| compound | symmetry | case | functional | remark | result |
|---|---|---|---|---|---|
| bare NiAl (110) substrate | - | C atom (bonded to 3 H and C; one of 3 alike) of intact adsorbed AlEt3, surface coverage 1.08 nm⁻² | PBEsol ΔSCF on r2SCAN+rVV10 geometries | its lab check passed, but had no case like this; the hole is probably overscreened in this small cell; a charge-transfer final state, so the main line may lie higher | C 1s binding energy (referenced to the Fermi level, calibrated to one measured line) 284.49 eV |
| non-crystalline SiCN hydrogenated to 39 at.% H (cell formula Si<sub>36</sub>N<sub>22</sub>C<sub>28</sub>H<sub>54</sub>) | - | reaction Si-N + CH3OH → Si-OCH3 + H-N of one molecule with one Si-N bond, for one 1.75 Å bond between the attacked Si (bound to 1 H, 3 N) and the leaving N (bound to 3 Si, at 113° and 122° to the bond), selected for a low-energy transition state | r2SCAN+rVV10 | this method missed its lab check on reaction energies; the glass is a bond-switching model | reaction energy relative to the gas-phase molecule and the pristine glass (negative = exothermic) -0.33 eV |
| bare c(4×4)β-reconstructed GaAs(001) surface | - | reaction Si2H6(g) → SiH3* + SiH3* (dissociative adsorption) at the two atoms of one dimer (bare As and bare As), dimer in the middle position of its block, in-plane cell area 1.28 nm² | transition-state theory on rev-vdW-DF2//r2SCAN+rVV10 | r2SCAN+rVV10 missed its lab check on barriers | log10 of the reaction rate per free site in s⁻¹ from the gas at 1 Torr and 400 °C -8.7; log10 of the reaction rate per free site in s⁻¹ from the gas at 1 Torr and 550 °C -6.7; log10 of the reaction rate per free site in s⁻¹ from the gas at 1 Torr and 700 °C -5.3; common logarithm of the rate constant in s⁻¹ for the adsorbed reactant to cross the barrier at 400 °C -0.7; common logarithm of the rate constant in s⁻¹ for the adsorbed reactant to cross the barrier at 550 °C 1.6; common logarithm of the rate constant in s⁻¹ for the adsorbed reactant to cross the barrier at 700 °C 3.2 |
| amorphous InGaZnO<sub>4</sub> | - | Ga atom (bonded to 4 O; 3.73 Å from the defect) at an O vacancy holding one H (charge +1; as H on metal; the missing O was bonded to 3 In and 1 Zn; nearest metals Zn at 1.8 Å, In at 2.2 Å, In at 2.3 Å, In at 2.5 Å and Zn at 3.0 Å) | DFT (r2SCAN) | such values missed their lab check; a learned potential made the glass | ⁷¹Ga quadrupole coupling constant (C_Q) 11.7 MHz; quadrupolar asymmetry 0.40 |
| amorphous Ga-Zn mixed oxide with a molar Ga-to-Zn ratio of 1:1 | - | O atom (bonded to 1 Ga and 2 Zn; 2.60 Å from the defect) at an O vacancy holding one H (charge -1; as H on metal; the missing O was bonded to 2 Ga and 2 Zn; nearest metals Ga at 1.5 Å, Ga at 1.6 Å, Zn at 1.9 Å, Zn at 2.4 Å and Zn at 2.9 Å) | HSE06 on r2SCAN geometries | such values missed their lab check; a learned potential made the glass; metals trap two of the electrons, and in HSE06 such forms are almost never as stable as charge +1 | ¹⁷O quadrupolar coupling constant C_Q 5.30 MHz |
| amorphous Ga-Zn mixed oxide with a molar Ga-to-Zn ratio of 1:2 | - | Zn atom (bonded to 4 O at 1.94 to 2.04 Å), defect-free, melt-quenched sample 1 | HSE06 on r2SCAN geometries | such values missed their lab check; a learned potential made the glass | ⁶⁷Zn quadrupole coupling constant (C_Q) 15.0 MHz |
| α-PbO<sub>2</sub>-type TiO<sub>2</sub> supercell of 16 formula units with 1 Ti replaced by Ca and another 2 by Ta | - | most stable arrangement identified, cell fully relaxed at 0 GPa | r2SCAN+rVV10 | this method missed its lab check; the rutile cell can't hold a distortion that may lower it; these methods wrongly put other TiO2 phases below rutile; the α-PbO2-type cell's phonons weren't tested | ΔE<sub>tot</sub> w.r.t. the rutile-type phase -42.4 meV per formula unit |
| an O vacancy near the interface of amorphous SiO2 on amorphous InGaZnO4 | - | 1.5 Å into the amorphous SiO2 from interface 2, at a site bonded to 2 Si | TASK | one site in one model; a metastable level in HSE06; includes a wider rearrangement of the stack; the carrier is trapped on other atoms nearby; a lower state of another sort isn't counted; not converged with the cell's size; the same calculation in HSE06 missed its lab check | E<sub>t</sub> − E<sub>v</sub> (+1/0), a-InGaZnO<sub>4</sub> 1.93 eV |
| [Co(C<sub>3</sub>H<sub>4</sub>N<sub>2</sub>)(OH)(H<sub>2</sub>O)<sub>4</sub>]²⁺(aq) | - | octahedral, singlet, ligand bound by 1 ring N, protonated at ring N; ligand, in any protonation state: pyrazole | B3LYP-D4/C-PCM with no outer waters | - | highest harmonic frequency 3793 cm-1 |
| h-BN | P63/mmc | vacancy of N next to interstitial H, at the measured lattice, charge -1, C1 but nearly Cs symmetry | RPBE | - | d(H–B) at the defect 1.175 Å |
| second activated complex formed as water breaks the Si–N bond of Si(OH)<sub>3</sub>-NH<sub>2</sub> (a cluster mimicking silicon nitride) with the help of H<sub>2</sub>SO<sub>4</sub> in an aqueous medium | - | 3 further explicit waters, etchant at 1 mol/L, its parts already together, associative path; at this point: H transfer | B3LYP-D4/C-PCM | - | Si–N distance to the leaving group 1.957 Å; magnitude of the unstable-mode frequency 521 cm-1 |
| formation of CoHI(CO)<sub>2</sub>(NO) from Co(CO)<sub>2</sub>(NO) and HI by gas-phase oxidative addition | - | - | ωB97X-D3(BJ) | spin-contaminated; the path may end in a higher isomer of the product | Co Hirshfeld charge (product) -0.01 e |
| peroxy linkage formed by self-trapped holes (charge state +2) in an amorphous oxide of In and Zn in the atomic ratio 1:3 | - | on atoms up to a few Å from an O site at the VB top, whose original bonds to Zn measured 1.91, 1.93, 1.97 and 2.18 Å | DFT (r2SCAN) | a learned potential made the glass; not checked against measurements, and a related check on crystals missed; a single hole may be bound too weakly; one site in one model; the holes would rather be in the valence band | effective correlation energy U 0.01 eV |
| Al/P-codoped Hf<sub>0.5</sub>Zr<sub>0.5</sub>O<sub>2</sub> in the antipolar Pbca phase, 9.38 cation% Al and 9.38 cation% P | - | zero pressure, one Hf<sub>13</sub>Zr<sub>13</sub>Al<sub>3</sub>P<sub>3</sub>O<sub>64</sub> SQS | r2SCAN+rVV10 | - | cell volume per cation 32.95 Å3 |
| amorphous In-Ga-Zn oxide (In:Ga:Zn = 1:4:1) | - | O atom (bonded to 3 Ga; 2.43 Å from the defect) at interstitial H (charge -1; as H on metal; nearest metals Zn at 1.6 Å, Ga at 1.8 Å, Ga at 2.7 Å, Ga at 3.4 Å and Ga at 3.4 Å) | HSE06 on r2SCAN geometries | such values missed their lab check; a learned potential made the glass; usually not the lowest form at this charge | ¹⁷O quadrupolar coupling constant C_Q 5.71 MHz |
| gas-phase reaction ZnCl2(OMe2) → ZnCl2 + Me2O | - | - | a collision-limit estimate on r2SCAN-D4//PBE0-D3(BJ) | not checked against measurements | log10 of the upper limit to the high-pressure-limit rate constant (s⁻¹) at 200 °C 9.3; log10 of the upper limit to the high-pressure-limit rate constant (s⁻¹) at 300 °C 10.6; log10 of the upper limit to the high-pressure-limit rate constant (s⁻¹) at 400 °C 11.5 |
| wurtzite CdS | P6<sub>3</sub>mc | P substitutional on S | DD-RSH-CAM | this method missed its lab check | (3+/1+) thermodynamic transition level above the valence band edge 0.85 eV; (3+/1+) thermodynamic transition level below the conduction band edge 1.96 eV |
| Sb_5 cluster adsorbed on W(110) | - | most favorable lying-down configuration | r2SCAN+rVV10 | - | minimum Sb–Sb distance within the cluster 3.13 Å; shortest distance to a surface W atom 2.67 Å; overall charge state of the cluster from Bader charge analysis -1.06 e; total Hirshfeld spin moment of the cluster 0.0 μ_B; cluster adhesion energy referenced to the unrelaxed gas-phase cluster in its supported shape (positive means bound) 18.61 eV |
| reaction ClOF(g) + e⁻ → ClF⁻(g) + O(g) | - | - | PBE0-D3(BJ)//ωB97X-D3(BJ) | not checked against measurements | E<sub>th</sub> (thermochemical, 0 K) -0.70 eV |
| RhAl (CsCl prototype), Σ3 (111)[1-10] symmetric tilt grain boundary, W on Rh site | - | Γ = 1/0.61 atoms/nm² | DFT (r2SCAN) | not checked against measurements | minimum segregation energy over all sites, relative to a substitutional site in bulk RhAl (negative if bound) -0.85 eV |
| tetragonal (P42/nmc) Hf<sub>0.5</sub>Zr<sub>0.5</sub>O<sub>2</sub> doped with Y on 6.25% of the cation sites, with compensating vacancies on 1.56% and uncompensated vacancies on 1.56% of the O sites | - | zero pressure, one Hf<sub>15</sub>Zr<sub>15</sub>Y<sub>2</sub>O<sub>62</sub> SQS | DFT (r2SCAN) | not checked against measurements; the tetragonal cell has distorted in this method | shortest lattice parameter of the pseudocubic cell 5.111 Å; intermediate pseudo-cubic cell parameter 5.112 Å; largest of the three pseudocubic cell lengths 5.181 Å |
| β-Si3N4(0001) with 6.0 F and 6.0 NH per nm² | - | recoil ejection of SiF from the surface, kick 25° from the outward normal at a random open azimuth to the group SiF as a whole, which has 3 Si-N bonds to the surface and whose Si lies 1.28 Å below the highest atom, 1.50 nm² cell at 0 K, one trajectory after a recoil of 21.89 eV | r2SCAN molecular dynamics | - | local moment μ(SiF) (within atomic spheres, t = 6.69 fs) 0.00 μ_B; local moment μ(SiF) (within atomic spheres, t = 12.6 fs) 0.00 μ_B; local moment μ(SiF) (within atomic spheres, t = 21.06 fs) 0.36 μ_B; local moment μ(SiF) (within atomic spheres, t = 30.51 fs) 0.24 μ_B; local moment μ(SiF) (within atomic spheres, t = 41.41 fs) 0.04 μ_B; local moment μ(SiF) (within atomic spheres, t = 54.11 fs) 0.00 μ_B |
| gas-phase reaction Ti(NH2)2(NMe2)2 → Ti(NH2)(NMe2)2 + NH2 | - | - | a collision-limit estimate on ωB97M-V//PBE0-D3(BJ) | not checked against measurements | log10 of the upper limit to the high-pressure-limit rate constant (s⁻¹) at 200 °C -21.0; log10 of the upper limit to the high-pressure-limit rate constant (s⁻¹) at 300 °C -14.2; log10 of the upper limit to the high-pressure-limit rate constant (s⁻¹) at 400 °C -9.4 |
| bare Mo(110) versus α-cristobalite SiO2(101) with 4.9 NH2 per nm² | - | initial uptake of MoCl5 with no inhibitor, precursor partial pressure 10 Pa | transition-state theory on optB88-vdW//r2SCAN+rVV10 (no better than guessing on published processes) | r2SCAN+rVV10 missed its lab check on sticking probabilities; first steps on ideal surfaces, not a film's selectivity; the slab has a lower form; this approach missed its lab check on selectivity; uptake on Mo(110) may be too high | log10 of the uptake rate on Mo(110) over that on aminated cristobalite (250 °C) 0.0; log10 of the uptake rate on Mo(110) over that on aminated cristobalite (400 °C) 0.0; log10 of the uptake rate on Mo(110) over that on aminated cristobalite (550 °C) 0.1 |